{"compound": "C10H8CdN2O2S2", "space_group": "P2_1/c, No. 14", "method": "r²SCAN+rVV10", "ratio of bulk modulus to shear modulus": 2.75, "longitudinal sound velocity [km/s]": 3.41, "transverse sound velocity [km/s]": 1.69, "average elastic wave velocity vm [km/s]": 1.89, "Debye temperature (ΘD) [K]": 252, "κL,min [W/(m·K)]": 0.75}
{"compound": "Sc4AgAu3 intermetallic", "space_group": "R-3m, No. 166", "method": "r2SCAN", "remark": "metallic, and in good metals electrons carry most of the heat", "ratio of bulk modulus to shear modulus": 2.72, "longitudinal sound velocity [km/s]": 4.15, "transverse sound velocity [km/s]": 2.06, "average elastic wave velocity vm [km/s]": 2.32, "Debye temperature (ΘD) [K]": 256, "κL,min [W/(m·K)]": 0.64}
{"compound": "Co3Rh2Pt2", "space_group": "C2/m", "method": "r2SCAN", "remark": "metallic, and in good metals electrons carry most of the heat", "ratio of bulk modulus to shear modulus": 2.60, "longitudinal sound velocity [km/s]": 4.93, "transverse sound velocity [km/s]": 2.49, "average elastic wave velocity vm [km/s]": 2.79, "Debye temperature (ΘD) [K]": 351, "κL,min [W/(m·K)]": 0.99}
{"compound": "byströmite (magnesium antimonate)", "method": "r2SCAN", "ratio of bulk modulus to shear modulus": 1.75, "longitudinal sound velocity [km/s]": 7.43, "transverse sound velocity [km/s]": 4.23, "average elastic wave velocity vm [km/s]": 4.71, "Debye temperature (ΘD) [K]": 626, "κL,min [W/(m·K)]": 1.8}
{"compound": "Co3Pt4Cu", "space_group": "P4/mmm", "method": "r2SCAN", "remark": "metallic, and in good metals electrons carry most of the heat", "ratio of bulk modulus to shear modulus": 2.46, "longitudinal sound velocity [km/s]": 4.68, "transverse sound velocity [km/s]": 2.40, "average elastic wave velocity vm [km/s]": 2.69, "Debye temperature (ΘD) [K]": 338, "κL,min [W/(m·K)]": 0.94}
{"compound": "Sr13Ir2 intermetallic", "space_group": "P-1, No. 2", "method": "r2SCAN", "remark": "metallic, and in good metals electrons carry most of the heat", "ratio of bulk modulus to shear modulus": 1.52, "longitudinal sound velocity [km/s]": 2.68, "transverse sound velocity [km/s]": 1.59, "average elastic wave velocity vm [km/s]": 1.76, "Debye temperature (ΘD) [K]": 143, "κL,min [W/(m·K)]": 0.24}
{"compound": "Pd4Pt4Sn intermetallic", "space_group": "I4/mmm, No. 139", "method": "r2SCAN", "remark": "metallic, and in good metals electrons carry most of the heat", "ratio of bulk modulus to shear modulus": 3.92, "longitudinal sound velocity [km/s]": 4.27, "transverse sound velocity [km/s]": 1.86, "average elastic wave velocity vm [km/s]": 2.11, "Debye temperature (ΘD) [K]": 252, "κL,min [W/(m·K)]": 0.72}
{"compound": "Y2Pt4CuAl3 intermetallic", "space_group": "P-4m2, No. 115", "method": "r2SCAN", "remark": "metallic, and in good metals electrons carry most of the heat", "ratio of bulk modulus to shear modulus": 3.50, "longitudinal sound velocity [km/s]": 4.37, "transverse sound velocity [km/s]": 1.99, "average elastic wave velocity vm [km/s]": 2.24, "Debye temperature (ΘD) [K]": 255, "κL,min [W/(m·K)]": 0.68}
{"compound": "lanthanum ruthenium iridium germanide (La2RuIrGe4)", "space_group": "Amm2, No. 38", "method": "r2SCAN", "remark": "metallic, and in good metals electrons carry most of the heat", "ratio of bulk modulus to shear modulus": 3.05, "longitudinal sound velocity [km/s]": 4.29, "transverse sound velocity [km/s]": 2.05, "average elastic wave velocity vm [km/s]": 2.30, "Debye temperature (ΘD) [K]": 249, "κL,min [W/(m·K)]": 0.62}
{"compound": "Ni6BAs2", "space_group": "P-62m, No. 189", "method": "r2SCAN", "remark": "metallic, and in good metals electrons carry most of the heat", "ratio of bulk modulus to shear modulus": 2.68, "longitudinal sound velocity [km/s]": 5.87, "transverse sound velocity [km/s]": 2.93, "average elastic wave velocity vm [km/s]": 3.29, "Debye temperature (ΘD) [K]": 442, "κL,min [W/(m·K)]": 1.3}
{"compound": "BaCuO2(O2)", "space_group": "P-1, No. 2", "method": "r2SCAN", "ratio of bulk modulus to shear modulus": 2.77, "longitudinal sound velocity [km/s]": 3.84, "transverse sound velocity [km/s]": 1.89, "average elastic wave velocity vm [km/s]": 2.13, "Debye temperature (ΘD) [K]": 257, "κL,min [W/(m·K)]": 0.70}
{"compound": "BaSr5Mg6 intermetallic", "space_group": "Cmmm, No. 65", "method": "r2SCAN", "remark": "metallic, and in good metals electrons carry most of the heat", "ratio of bulk modulus to shear modulus": 1.73, "longitudinal sound velocity [km/s]": 3.63, "transverse sound velocity [km/s]": 2.08, "average elastic wave velocity vm [km/s]": 2.31, "Debye temperature (ΘD) [K]": 205, "κL,min [W/(m·K)]": 0.38}